crystal; space group; case; functional; result; observed
ScZrTi2P2; I4mm, No. 107; -; rev-vdW-DF2; density of states within about 0.2 eV of the Fermi level 0.718 states/eV per atom; -
WNbC2; Pmm2, No. 25; keeping the WMoC2 lattice; PBEsol; "density of states within about 0.2 eV of the Fermi level 0.574 states/eV per atom; mean Fermi velocity 3.983 10⁵ m/s"; -
Mg3ZnAl3Ge2; P-62m, No. 189; -; SCAN+rVV10; density of states within about 0.2 eV of the Fermi level 0.258 states/eV per atom; -
NbNi; P4/nmm, No. 129; -; HSE06; "density of states within about 0.2 eV of the Fermi level 0.476 states/eV per atom; mean Fermi velocity 4.893 10⁵ m/s; shear modulus (Hill average) 75.59 GPa; Young's modulus (Hill average) 202.5 GPa; elastic constant C11 274.9 GPa; elastic constant C12 188.4 GPa"; NbNi (amorphous): Young's modulus = 130 GPa
Rh3Ir; Pm-3m; +1.5% uniaxial strain along [001]; HSE06; "density of states within about 0.2 eV of the Fermi level 0.890 states/eV per atom; mean Fermi velocity 6.469 10⁵ m/s; energy relative to the unstrained cell 3.796 meV/atom; uniaxial stress, positive in tension 5.932 GPa"; -
LaCo3Pd2; Cmmm, No. 65; -3% uniaxial deformation along [010]; r2SCAN; "density of states within about 0.2 eV of the Fermi level 0.806 states/eV per atom; spin polarisation near the Fermi level -65.60 %; largest spin moment on one atom 1.952 μB; energy relative to the unstrained cell 4.709 meV/atom; uniaxial stress, positive in tension -3.524 GPa"; -
TiGaAs; P4/nmm, No. 129; -; HSE12s; density of states within about 0.2 eV of the Fermi level 0.572 states/eV per atom; -
WP2; Cmc21; +2% biaxial strain in the (100) plane, other dimensions held; HSE06; "density of states within about 0.2 eV of the Fermi level 0.131 states/eV per atom; energy relative to the unstrained cell 18.56 meV/atom; mean in-plane stress, positive in tension 9.785 GPa"; -